DFT results

crystal, symmetry, case, functional, remark, result
SiHI2 on Co/Si-terminated CoSi(100) with preadsorbed acac (2.6 nm⁻²), -, "1.56 nm² cell, acac: acetylacetonate", RPBE//rev-vdW-DF2, the same calculation in rev-vdW-DF2 missed its lab check on clean surfaces; the clean surface's cell may differ in width, ΔΔE_ads vs. clean surface (positive = weaker binding) 1.46 eV
aqueous [TaO(C7H4O3)(OH)2(H2O)]⁻, -, "distorted octahedral, singlet, ligand bound by 1 carboxyl O and 1 phenolic O; ligand, in any protonation state: salicylate", B3LYP-D4/C-PCM with no outer waters, -, Ta–phenolic O bond length 2.034 Å; d(Ta–O_carboxyl) 2.083 Å; tantalum–oxo bond distance 1.776 Å; shortest Ta–OH bond length 1.973 Å; Ta–OH bond length (max) 1.980 Å; distance between tantalum and the coordinated water oxygen 2.467 Å
GaAs, -, "tellurium on the arsenic site adjacent to a gallium vacancy defect, charge -1, spin 1/2, about Cs symmetry, nucleus: As with 4 Ga at 2.45 to 2.47 Å, 4.05 Å from the atom with the most spin", PBEsol on HSE06 geometries, sensitive to the k-mesh; the isotropic part lacks core polarization; in a test radical the isotropic part was over 25% off the all-electron value, ⁷⁵As isotropic hyperfine coupling constant a_iso 14.3 MHz; ⁷⁵As anisotropic HFCC (A∥ − A_iso)/2 13.1 MHz
Mo3Si, Pm-3n, "free-standing 0.59 nm diameter [111] nanowire, 16 atoms per repeat, as Mo12Si4", PBEsol on rescaled r²SCAN geometries, functionals differ widely on its moments, broadened density of states at the Fermi level (E_F in the band gap) 0.400 states/(eV atom)
gas-phase insertion reaction of SiHCl with SiHCl3 giving SiH2ClSiCl3, -, -, ωB97M-V//ωB97X-D3(BJ), this method missed its lab check on activation energies, "Δ‡H at 298 K (singlet PES, referenced to separated reactants) 14.6 kJ mol⁻¹"
amorphous InGaZnO_x (In/Ga/Zn molar ratio 2/1/2), -, "O atom (bonded to 1 In and 2 Ga; 2.95 Å from the defect) at an O vacancy with one H 2.9 Å away (charge -1; as H on metal; the missing O was bonded to 2 Ga and 1 Zn; the metals nearest to the vacant site are In at 2.1 Å, In at 2.1 Å, Zn at 2.2 Å, Zn at 3.3 Å and Ga at 3.4 Å)", HSE06 on r²SCAN geometries, "such values missed their lab check; a learned potential made the glass; it may ionize in a larger cell; metals trap two of the electrons, and in HSE06 such forms are almost never as stable as charge +1; includes a lasting rearrangement of the glass", C_Q (e²qQ/h) of ¹⁷O 4.95 MHz
AlSb, F-43m, "knocked-on antimony atom, 144-atom simulation box at 0 K, one trajectory at recoil energy 14.3 eV, 4 bonded Al neighbours, knock-on along [1 0.08 0.09] at 55° to the direction towards one of them, Al atom 4.9 Å forward along the recoil axis and 1.6 Å off it", r²SCAN molecular dynamics, -, "final N_vac(Al) 0.00; final N_vac(Sb) 1; number of displaced atoms remaining (interstitial, off-site or antisite) 3; number of atoms relocated to another lattice site of their own species 0.00; final displacement of the primary knock-on atom 5.1 Å"
adsorbed (CH3)2NNH2 on Me-amd-precovered (2.5 nm⁻²) Ir(111), -, "1.61 nm² cell, Me-amd: N,N'-dimethylacetamidinate", RPBE//rev-vdW-DF2, the same calculation in rev-vdW-DF2 missed its lab check on clean surfaces; the clean surface's cell may differ in width, ΔΔE_ads vs. clean surface (positive = weaker binding) 1.15 eV
TiN, Fm-3m, "Ir migration by the vacancy mechanism, on Ti's site, paired with a vacancy of Ti", PBEsol on r²SCAN geometries, not checked against measurements; activation energies built on it missed their lab check, "migration barrier in all three dimensions 3.86 eV; highest saddle-point energy for solute jumps, relative to the most stable solute–vacancy pair 2.15 eV"
product complex of the gas-phase protolysis InCp + CH3SH → In(CH3S) + CpH, -, calculated as a singlet, ωB97X-D3(BJ), -, interatomic distance R(In-C) for the bond cleaved during the reaction 3.07 Å; In-C Mayer bond order (bond broken by the reaction) 0.20; interatomic distance R(H-S) for the bond cleaved during the reaction 4.34 Å; H-S Mayer bond order (bond broken by the reaction) 0.00; separation of the indium and sulfur atoms between which the reaction forms a bond 2.47 Å; indium-sulfur bond order from Mayer analysis for the bond that the reaction forms 0.92
monoclinic HfO2, P21/c, "scandium on the hafnium site adjacent to yttrium on the hafnium site, charge 0, atom: O with 1 O at 1.49 Å, 1 Sc at 2.11 Å and 1 Hf at 2.21 Å, 2.1 Å from the defect", HSE06 ΔSCF on r²SCAN geometries, such values missed their lab check, O 1s XPS chemical shift vs. the equivalent site in the defect-free crystal 2.62 eV; O 1s binding energy minus its site-averaged value in the defect-free lattice 2.36 eV
HfC, Fm-3m, interstitial palladium diffusion, RPBE on r²SCAN geometries, not checked against measurements, "migration barrier in all three dimensions 2.10 eV; formation energy of the highest transition state for Pd migration, referenced to bulk Pd 8.80 eV; energy of the true interstitial relative to the lowest-energy configuration, in which it occupies a host site 1.42 eV; activation energy for migration as a true interstitial, with no stop on a host atom's site 0.68 eV"
"hydroxylated α-cristobalite SiO2(101) (single silanols, 4.9 OH/nm²)", -, "reaction Ta-O-H* + TiCl4 → Ta-O-TiCl3* + HCl (next cycle's ligand exchange; following O-H* + TaCl5 → O-TaCl4* + HCl and then O-TaCl4* + H2O → O-TaCl3(OH)* + HCl and then O-TaCl3(OH)* + H2O → O-TaCl2(OH)2* + HCl and then O-TaCl2(OH)2* + H2O → O-TaCl(OH)3* + HCl and then O-TaCl(OH)3* + H2O → O-Ta(OH)4* + HCl; the grafted Ta is bonded to one O and one OH of the surface), 1.63 nm² supercell", r²SCAN+rVV10, charges from the smooth valence density, effective Bader charge at the TS geometry of the O atom taking part in the reaction -1.20 e; effective Bader charge at the TS geometry of the H atom taking part in the reaction 0.48 e; effective Bader charge at the TS geometry of the Ti atom taking part in the reaction 2.13 e; effective Bader charge at the TS geometry of the Cl atom taking part in the reaction -0.55 e
(2×1)-reconstructed Si0.5Ge0.5(100) surface with each dimer atom capped by a single H, -, "band of the C-C stretch of CH3 bonded to C (mixed with the rock of CH3 bonded to C; the higher in wavenumber of 2 such; 3 modes per cell) at the reacting site after the step Si-H* + Hf(NEtMe)4 → Si-Hf(NEtMe)3* + HNEtMe, cell area 1.2 nm²", PBEsol, not checked against measurements; one random arrangement of the alloy; the product may have lower forms, IR band intensity per simulation cell (electric field along the surface normal) 0.8 km/mol
gas-phase dissociation V(NtBu)H3 → V(NtBu)H2 + H, -, -, ωB97M-V//ωB97X-D3(BJ), not checked against measurements, bond dissociation energy at 0 K 2.21 eV
amorphous Ga-Zn oxide (Ga:Zn = 1:5), -, "Ga atom (bonded to 4 O at 1.83 to 1.88 Å), defect-free, quenched sample 5", LAK on r²SCAN geometries, "such values missed their lab check; a learned potential made the glass; the sign means little, as η is near 1", ⁷¹Ga NMR quadrupolar coupling parameter C_Q -8.1 MHz
3R-like MoSi2N4 homobilayer with the stacking sequence AbBcBbA BcCaCcB, -, "P_⊥ = 1 GPa, sites bottom → top, anions uppercase", LDA, not checked against measurements, d_int (distance between the layers' facing atomic planes) 2.881 Å; electrostatic potential difference (vacuum above minus vacuum below) 178.4 mV; in-plane rigid-layer mode frequency 19.8 cm-1; interlayer breathing mode frequency in the rigid-layer approximation 35.1 cm-1; ⟨φ⟩_top − ⟨φ⟩_bottom (layer averages of the electrostatic potential at the atoms) 173.4 mV
amorphous In-Ga-Zn oxide (In:Ga:Zn = 1:4:1), -, "O atom (bonded to 2 Ga and 1 Zn at 1.85 to 1.92 Å), defect-free, quenched sample 4", LAK on r²SCAN geometries, such values missed their lab check; a learned potential made the glass, C_Q (e²qQ/h) of ¹⁷O 4.68 MHz
4H-SiC, -, "arsenic on the silicon site adjacent to chlorine on the carbon site, 4H polytype, charge +1, spin 1/2, on the hexagonal site of C and the hexagonal site of Si, about Cs symmetry, nucleus: Si with 4 C at 1.89 to 1.90 Å, 2.65 Å from the atom with the most spin", HSE06, the isotropic part lacks core polarization, ²⁹Si A-tensor principal component of least magnitude 1.46 MHz; ²⁹Si A-tensor principal component of second-largest magnitude 1.49 MHz; largest-magnitude principal value of the ²⁹Si hyperfine tensor -2.79 MHz
ordered In0.25Al0.75P, P-43m, "manganese on the indium site, alloy with ordered site occupancies", r²SCAN with HSE06 band edges, less sure for a partly filled d or f shell; the host's gap may be too narrow; this method missed its lab check, (+/0) CTL above the VBM 0.41 eV; (+/0) CTL below the CBM 1.99 eV; (0/-) CTL above the VBM 0.77 eV; (0/-) CTL below the CBM 1.64 eV
first intermediate in the aqueous cleavage of the Ge-Ge bond of Ge(OH)3-GeH3 (a cluster model of germanium) by water (helped by H3PO4), -, "3 further explicit waters, etchant at 1 mol/L, associative path; at this point: adduct", B3LYP-D4/C-PCM, -, d(Ge–Ge) for the bond to the leaving group 2.436 Å
GaAs (F-43m) with Sn on 3.12% of the As sites (6.9×10²⁰ cm⁻³), -, "periodic array of neutral dopants, at the undoped r2SCAN lattice, no spin-orbit coupling", HSE06 on r²SCAN geometries, not checked against measurements, valence band edge shift due to doping (lowest split component) -0.569 eV; Bloch spectral weight of the lowest level of the split VBM 18 %; dopant-induced energy shift of the second-lowest-lying state split from the valence-band edge 0.248 eV; spectral weight in the next-to-lowest level arising from valence band edge splitting 81 %
the reaction O2* → 2 O* on Rh(111) precovered with 9.9 CO per nm², -, 1.01 nm² cell, r²SCAN+rVV10//rev-vdW-DF2, not checked against measurements; the slab's lower magnetic state isn't used, "surface reaction energy ΔE, each adsorbate in its own cell -2.44 eV"
one O atom on free-standing monolayer h-BN with a four-atom hole (one N and its three neighbours) whose 6 rim atoms are replaced by O, -, -, HSE06-D3(BJ) on r²SCAN+rVV10 geometries, "r2SCAN+rVV10 missed the one such barrier measured; the top is that of leaving the landing site, not of the opening itself; assumes that the spin changes freely; changing places with one of the sheet's atoms may be far easier; partly strain, at r2SCAN+rVV10's lattice constant", penetration barrier through the sheet from the landing site 1.70 eV
ordered Hf0.5Zr0.5O2, Pc, "lanthanum on the zirconium site adjacent to scandium on the hafnium site, ordered alloy, ground-state structure in each charge state", HSE06, the pair may not be bound; its two charges lie on unlike sites or axes; not checked against measurements, "(0/2-) CTL above the VBM 1.29 eV; shift per unit pressure of the (0/-2) defect level measured from the valence band edge, E_T − E_V 5 meV/GPa; ∂(E_CBM − ε(0/-2))/∂P 6 meV/GPa"
ordered Mg0.5Zn0.5O, Pmc21, "barium on the zinc site, alloy with ordered site occupancies", DD-RSH-CAM, -, emission FWHM at 300 K for electron capture in charge state +1 0.67 eV
clean InP(110), -, "Si atom (in Cl2HSi; bonded to H and 2 Cl, and to P of the surface) of reacted SiHCl3 (split into Cl2HSi (on P) and Cl (on In)), surface coverage 0.68 nm⁻²", r²SCAN+rVV10, other products may be lower, interatomic distance between bonded Si and H atoms 1.47 Å; min. Si-Cl bond distance 2.07 Å; d_max(Si–Cl) 2.08 Å; Si–P(surf) bond length 2.20 Å; height h above the top non-H atom of the adsorbate-free slab 1.4 Å
"indium gallium oxide (amorphous, 1 In per 2 Ga)", -, "O atom (neighbours Ga at 1.81 Å (which has 4 O), Ga at 1.88 Å (5 O), In at 2.14 Å (6 O)), quenched, defect-free, sample ID 6", LAK ΔSCF on r²SCAN geometries, not checked against measurements; a learned potential made the glass, O 1s XPS binding energy shift vs. the mean over O atoms in the defect-free film -0.38 eV
an O vacancy near the interface of amorphous La2O3 on amorphous HfO2, -, "1.3 Å into the amorphous HfO2 from interface 1, at a site bonded to 3 Hf + 1 La", r2SCAN, one site in one model; one charge is only metastable; the glass itself may hold the carrier; the defect moves or rebonds away from this site; a nearby site is lower; a lower state of another sort isn't counted; includes a wider rearrangement of the stack; a lower structure may be missing; the same calculation in HSE06 missed its lab check, thermodynamic charge-state transition energy (+2/+1) measured from the valence band top of amorphous La2O3 3.76 eV
"indium zinc oxide (amorphous, 1 In per 1 Zn)", -, "In atom (bonded to 6 O at 2.11 to 2.30 Å), quenched, defect-free, sample ID 6", r²SCAN with semicore states, "such values missed their lab check, which had only other elements; a learned potential made the glass", ¹¹⁵In quadrupole coupling C_Q (eQV_zz/h) 220 MHz
"indium zinc oxide (amorphous, 1 In per 5 Zn)", -, "Zn atom (with a share of the trapped electrons; neighbours O at 1.99, 2.02 and 2.05 Å; nearest metal In at 2.74 Å; 3.77 Å from the defect) at interstitial H (charge -1; as a hydroxyl; nearest metals Zn at 2.4 Å, Zn at 2.5 Å, Zn at 2.7 Å, Zn at 2.8 Å and In at 2.8 Å)", HSE06 ΔSCF on r²SCAN geometries, "not checked against measurements; a learned potential made the glass; it may ionize in a larger cell; metals trap two of the electrons, and in HSE06 such forms are almost never as stable as charge +1; includes a lasting rearrangement of the glass; without the cell's charged background, about 0.2 eV higher per unit of positive charge", Zn 2p XPS binding energy shift vs. the mean over Zn atoms in the defect-free film -0.11 eV
transition state in the aqueous cleavage of the Ge-Si bond of GeH(SiH3)(OH)-SiH3 (a cluster model of SiGe) by HF with H3O⁺, -, "3 further explicit waters, etchant at 1 mol/L, its parts already together, direct path with no adduct; at this point: Ge-F forms, Ge-Si breaks and 3 H transfers", ωB97M-V/SMD//B3LYP-D4, -, "Ge-Si Wiberg bond order (bond to the leaving group) 0.15; charge of the central Ge in Knizia's intrinsic atomic orbital scheme 1.00 e; leaving Si atom charge (IAO) -0.12 e; WBI(Ge–F, forming) 0.57"